Fe5Ir in Cmmm
functional: PET-OMat-S (machine-learned potential)
remark: without LO-TO splitting
highest optical phonon frequency at Γ: 291 cm^-1

NiIn2 in P4/mmm
functional: DFT-PBEsol
remark: without LO-TO splitting
highest optical phonon frequency at Γ: 217 cm^-1

HfSe<sub>2</sub>Te<sub>2</sub>Ti in P3m1, cell parameters taken from HfZrSe<sub>2</sub>Te<sub>2</sub>
functional: r2SCAN+rVV10
remark: without LO-TO splitting
highest optical phonon frequency at Γ: 264 cm^-1

Ir4As4TeSe3 in R3
functional: DFT-PBEsol
remark: without LO-TO splitting
highest optical phonon frequency at Γ: 274 cm^-1

BiMgRb in P4/nmm
functional: B1WC
remark: without LO-TO splitting
highest optical phonon frequency at Γ: 248 cm^-1

BaKP in F-43m
functional: PBEsol+D3(BJ)
remark: without LO-TO splitting
highest optical phonon frequency at Γ: 194 cm^-1

ordered Mg<sub>0.2</sub>Cd<sub>0.8</sub>Te in I-4m2
functional: DFT-r2SCAN
remark: without LO-TO splitting
highest optical phonon frequency at Γ: 267 cm^-1

PtRuSc<sub>2</sub> in P4/mmm, ε<sub>biax</sub> = +3% in the (100) plane
functional: DFT-HSE06
remark: without LO-TO splitting
highest optical phonon frequency at Γ: 318 cm^-1

Bi<sub>2</sub>CuNi in P-3m1
functional: HISS
remark: without LO-TO splitting
highest optical phonon frequency at Γ: 190 cm^-1

ordered GaP<sub>0.6</sub>Sb<sub>0.4</sub> in R3m
functional: DFT-PBEsol
remark: without LO-TO splitting
highest optical phonon frequency at Γ: 356 cm^-1

Rb2Cu2HfS4 in C222, -1.5% uniaxial strain along [001]
functional: PET-MAD-S 1.6 (machine-learned potential)
remark: without LO-TO splitting
highest optical phonon frequency at Γ: 387 cm^-1

Ca2LaTaO6 in C2/m
functional: DFT-r2SCAN
remark: without LO-TO splitting
highest optical phonon frequency at Γ: 774 cm^-1

Ga<sub>5</sub>NP<sub>4</sub> in Imm2
functional: DFT-r2SCAN
remark: without LO-TO splitting
highest optical phonon frequency at Γ: 583 cm^-1

Cd<sub>2</sub>O<sub>6</sub>PY in R-3
functional: HISS
remark: without LO-TO splitting
highest optical phonon frequency at Γ: 852 cm^-1

Ta2O5 in Cmmm, +3% shear strain between [001] and [100]
functional: DFT-PBEsol
remark: without LO-TO splitting
highest optical phonon frequency at Γ: 855 cm^-1

PdPtSr<sub>2</sub> in R3m
functional: WC
remark: without LO-TO splitting
highest optical phonon frequency at Γ: 209 cm^-1

CuInMgSn in P3m1
functional: PET-MAD-S 1.6 (machine-learned potential)
remark: without LO-TO splitting
highest optical phonon frequency at Γ: 229 cm^-1

AlBaSiSrZn<sub>2</sub> in P3m1
functional: DFT-PBEsol
remark: without LO-TO splitting
highest optical phonon frequency at Γ: 267 cm^-1

ordered Mg<sub>0.6</sub>Zn<sub>0.2</sub>Cd<sub>0.2</sub> in Imm2
functional: HSEsol
remark: without LO-TO splitting
highest optical phonon frequency at Γ: 283 cm^-1

Ge<sub>3</sub>PtSr in I4mm, at 5 GPa
functional: DFT-PBEsol
remark: without LO-TO splitting
highest optical phonon frequency at Γ: 252 cm^-1

Al<sub>4</sub>Sc<sub>5</sub>Y in P4/mmm
functional: PET-OMat-S (machine-learned potential)
remark: without LO-TO splitting
highest optical phonon frequency at Γ: 278 cm^-1

TaRuO4 in Cmmm
functional: DFT-PBEsol
remark: doubtful; without LO-TO splitting
highest optical phonon frequency at Γ: 711 cm^-1

F<sub>6</sub>MnZn in R-3, cell parameters taken from ZnIrF<sub>6</sub>
functional: DFT-PBEsol
remark: without LO-TO splitting
highest optical phonon frequency at Γ: 611 cm^-1

CNV<sub>2</sub>Zr<sub>2</sub> in P2/m
functional: SevenNet-0 (machine-learned potential)
remark: without LO-TO splitting
highest optical phonon frequency at Γ: 553 cm^-1